Formula  Space group  lab value  Method  Remark  E_f [eV per atom]
ordered SrTe0.75Se0.25  Pm-3m  -  RPBE  doubtful: it includes the strain energy of another functional's geometry  -1.75
ZnSiAs2  P4/mmm  ZnSiAs2 (I-42d): formation enthalpy -92.9 kJ/mol  PBEsol  -  0.33
Cs3BiSbCl9  P3m1  -  r2SCAN  doubtful: it includes the strain energy of another functional's geometry  -1.67
ScYAlN3  P3m1  -  PBE  -  -1.44
Mo3Ag  Pm-3n  -  r2SCAN  doubtful: it includes the strain energy of another functional's geometry  0.44
TiMo2N3  P63/mmc  -  BLYP  doubtful: it includes the strain energy of another functional's geometry  -0.91
BiTaO4  Cmmm  -  PBEsol  -  -2.10
W2PdNi  Pmmm  -  PBEsol  -  0.08
LuGdIn2  Fm-3m  -  MACE-MPA-0 (machine-learned potential)  -  -0.45
HfZr2SiO8  I-4  -  SevenNet-0 (machine-learned potential)  -  -3.25
MgCuAsBr  P4/mmm  -  PBE  -  -0.27
Pt2Pd2GeV  Pmmm  -  PBEsol  -  -0.22
ordered W0.5Mo0.5Te2  P-6m2  -  LDA  -  -0.20
Hf2GeO6  P-3m1  -  PBE  doubtful: it includes the strain energy of another functional's geometry  -2.59
BaSrMgReO6  F-43m  -  PBE  -  -2.43
phenacite-type Ge3N4  -  Ge3N4 (phase not stated): formation enthalpy -65.3 kJ/mol (298 K)  PET-OMAD-S (machine-learned potential)  -  -0.20
Zr2V3N5  R-3m  -  MACE-MPA-0 (machine-learned potential)  -  -1.26
Eu3GeO5  R3m  -  PBE+U  -  -2.90
orthorhombic NiSi  Pnma  formation enthalpy -85.9 kJ/mol  PBEsol  -  -0.59
ZrSi3O8  P-4m2  -  SevenNet-0 (machine-learned potential)  -  -2.88
AgFeAlF6  P42nm  -  PBE+U  -  -2.81
TiGeO4  Cmmm  -  r2SCAN  -  -2.56
BaSrPb2O6  Fm-3m  -  MACE-MPA-0 (machine-learned potential)  -  -1.80
Ta2NbCN2  Pm  -  r2SCAN  doubtful: it includes the strain energy of another functional's geometry  -1.05
La2BiAl3O9  Cmmm  -  SevenNet-0 (machine-learned potential)  -  -2.91
PtTe  P63mc  -  PBEsol  -  -0.03
In2GaAlO6  Cm  -  PBEsol  doubtful: it includes the strain energy of another functional's geometry  -1.92
Cs2HBr  P4/mmm  -  PET-MAD-S 1.6 (machine-learned potential)  -  -1.18
NbWCN  Pmma  -  SCAN  doubtful: it includes the strain energy of another functional's geometry  -0.45
NaOH  Pbcm  NaOH (rhombic, Cmcm): formation enthalpy -425 kJ/mol (298 K)  PBEsol  -  -1.36
Rb2PbCl6  Fm-3m  formation enthalpy -1293 kJ/mol (single crystal, 298 K)  r2SCAN  -  -1.55
Ba3HfZr2O9  P4/mmm  -  RPBE  doubtful: it includes the strain energy of another functional's geometry  -3.11